formula; space group; case; functional; remark; result
Hf₅Fe₄Cu(101) surface; P4/mmm, tetragonal; 12.1 Å film; r2SCAN meta-GGA; -; density of states within about 0.2 eV of the Fermi level 0.579 states/eV per atom
Sc10As3Se3; P-62m; neutral Se vacancy, 32-atom cell, from the pure elements; r2SCAN+SOC; doubtful: it includes the strain energy of another functional's geometry; formation energy 4.51 eV
SnGe₄SiN₈; F4̄3m, cubic; -; OFR2; -; "computed widest gap near the Fermi level 2.099 eV; computed gap between filled and empty levels 2.099 eV"
Dy₂Pd₂Cd; P4/mbm, tetragonal; -; DFT-LDA; -; net magnetic moment 1.88 μB per atom